AlPt$_{3}$Mg$_{2}$ (P-3m1) | r²SCAN | absorption of a small sphere in water (400 to 700 nm): 24 μm²/μm³ | absorption of a small sphere in water (700 to 1350 nm): 3.8 μm²/μm³
HfNi6Al (P4/mmm) | r²SCAN | absorption of a small sphere in water (400 to 700 nm): 13 μm²/μm³ | absorption of a small sphere in water (700 to 1350 nm): 2.7 μm²/μm³
Ga$_{2}$InCu$_{2}$ (P6$_{3}$/mmc) | r²SCAN | absorption of a small sphere in water (400 to 700 nm): 8.9 μm²/μm³ | absorption of a small sphere in water (700 to 1350 nm): 2.6 μm²/μm³
Ru$_{5}$VY$_{2}$Si$_{2}$ (P4/mbm) | r²SCAN | absorption of a small sphere in water (400 to 700 nm): 9.6 μm²/μm³ | absorption of a small sphere in water (700 to 1350 nm): 2.8 μm²/μm³
InNb$_{4}$B$_{2}$S (P-6m2) | r²SCAN | absorption of a small sphere in water (400 to 700 nm): 11 μm²/μm³ | absorption of a small sphere in water (700 to 1350 nm): 5.0 μm²/μm³
IrTa$_{2}$Si$_{2}$ (C2/m) | r²SCAN | absorption of a small sphere in water (400 to 700 nm): 11 μm²/μm³ | absorption of a small sphere in water (700 to 1350 nm): 4.2 μm²/μm³
Zn$_{6}$Mg$_{5}$Sr$_{3}$ (Immm) | r²SCAN | absorption of a small sphere in water (400 to 700 nm): 20 μm²/μm³ | absorption of a small sphere in water (700 to 1350 nm): 4.6 μm²/μm³
NiPSe (P213) | r²SCAN | absorption of a small sphere in water (400 to 700 nm): 9.6 μm²/μm³ | absorption of a small sphere in water (700 to 1350 nm): 7.3 μm²/μm³
Au$_{6}$Cu$_{5}$As (Immm) | r²SCAN | absorption of a small sphere in water (400 to 700 nm): 20 μm²/μm³ | absorption of a small sphere in water (700 to 1350 nm): 3.2 μm²/μm³
NdBi (Fm-3m) | r2SCAN+rVV10 | absorption of a small sphere in water (400 to 700 nm): 12 μm²/μm³ | absorption of a small sphere in water (700 to 1350 nm): 5.4 μm²/μm³
V$_{4}$As$_{3}$ (C2/m) | r²SCAN | absorption of a small sphere in water (400 to 700 nm): 14 μm²/μm³ | absorption of a small sphere in water (700 to 1350 nm): 4.9 μm²/μm³
AlBaF$_{6}$ (R-3m) | r²SCAN | absorption of a small sphere in water (400 to 700 nm): 2.4 μm²/μm³ | absorption of a small sphere in water (700 to 1350 nm): 14 μm²/μm³
InAu$_{4}$Ca (Cmcm) | r²SCAN | absorption of a small sphere in water (400 to 700 nm): 23 μm²/μm³ | absorption of a small sphere in water (700 to 1350 nm): 3.5 μm²/μm³
Cu4Zn3Al (I4/mmm) | r²SCAN | absorption of a small sphere in water (400 to 700 nm): 20 μm²/μm³ | absorption of a small sphere in water (700 to 1350 nm): 1.1 μm²/μm³
CdNi$_{4}$Pr (F-43m) | r²SCAN | absorption of a small sphere in water (400 to 700 nm): 19 μm²/μm³ | absorption of a small sphere in water (700 to 1350 nm): 4.0 μm²/μm³
Ga$_{7}$Ca (C2/m) | r²SCAN | absorption of a small sphere in water (400 to 700 nm): 6.7 μm²/μm³ | absorption of a small sphere in water (700 to 1350 nm): 2.6 μm²/μm³